Calculated properties

* non-crystalline In-Zn oxide of metal composition In:Zn = 1:2, O atom (of a hydroxyl; neighbours Zn at 2.05 Å (which has 5 O), In at 2.17 Å (6 O), Zn at 2.38 Å (5 O); H at 0.966 Å; 0.97 Å from the defect) at interstitial H (charge -1; as a hydroxyl; nearest metals Zn at 2.5 Å, In at 2.8 Å, Zn at 2.9 Å, Zn at 3.1 Å and In at 3.1 Å): HSE06 ΔSCF on r2SCAN geometries (remark: a learned potential made the glass; it may ionize in a larger cell; metals trap two of the electrons, and in HSE06 such forms are almost never as stable as charge +1; without the cell's charged background, about 0.2 eV higher per unit of positive charge) core-electron binding energy shift ΔCEBE of O 1s from the O mean in the defect-free film 1.25 eV
* gaseous Ir(NMe2)2, name: bis(dimethylamido)iridium: G0W0@ωB97X-D3(BJ)//ωB97X-D3(BJ) (remark: not checked against measurements) binding energy of occupied level 19 counted down from the HOMO, degenerate levels counted once 22.8 eV, binding energy of occupied level 20 counted down from the HOMO, degenerate levels counted once 27.4 eV
* gas-phase dissociation PtHMe(cod) → PtMe(cod) + H, cod: 1,5-cyclooctadiene: B2GP-PLYP-D3(BJ)//ωB97X-D3(BJ) (remark: not checked against measurements) 0 K bond dissociation energy 3.46 eV
* HfO2 in the monoclinic P21/c phase with cation-site fractions of 3.12% Al and 3.12% Y and a compensating O-site vacancy fraction of 1.56%, stress-free, one quasi-random Hf30AlYO63 cell: DFT (PBEsol) (remark: not checked against measurements) computed band-gap energy (counting any defect levels) 3.9 eV
* monoclinic hafnium oxide, tin on the hafnium site paired with tantalum on the hafnium site (Sn_Hf–Ta_Hf), net spin 0 μB at charge +1 and 1 μB at charge 0, in a metastable form at charge 0: DFT (r2SCAN) (remark: one charge is never the lowest (negative U); such barriers missed their lab check, and real ones can be far lower) Marcus barrier height for electron trapping at the defect with charge +1 0.00 eV
* β-Si3N4(0001) surface with 6.0 NH2 groups and 6.0 NH groups per nm², etch step (*N)SiF3 + HCl(g) + NH3(g) → *NH + NH3(g) + SiClF3(g) (HCl breaking the last Si-N back bond, with NH3 as the proton's relay; once the site has reacted with 2 HF), 1.50 nm² cell: r2SCAN+rVV10 outward dipole difference per cell, μ_final − μ_initial, between the surfaces after and before the step, with any gaseous product desorbed 0.37 e Å
* Ta(CH3)2(NH2)Cl2 + NH3 → Ta(CH3)(NH2)2Cl2 + CH4 (gas-phase protonolysis): transition-state theory with Eckart tunneling on ωB97M-V//ωB97X-D3(BJ) (remark: this method missed its lab check on rates) log10 of the high-pressure-limit rate constant (cm³ molecule⁻¹ s⁻¹) at 100 °C -21.8, log10 of the high-pressure-limit rate constant (cm³ molecule⁻¹ s⁻¹) at 200 °C -20.3, log10 of the high-pressure-limit rate constant (cm³ molecule⁻¹ s⁻¹) at 300 °C -19.2, log10 of the high-pressure-limit rate constant (cm³ molecule⁻¹ s⁻¹) at 400 °C -18.3
* reaction Rh(PF3)* → Rh* + PF3* on Si-terminated MnP-type RhSi(011) (axes b < a < c) precovered with 15.2 Si per nm², 1.58 nm² cell: RPBE//rev-vdW-DF2 (remark: this method puts whole depositions too far uphill) reaction energy relative to isolated adsorbed species, without coadsorbate interactions 1.37 eV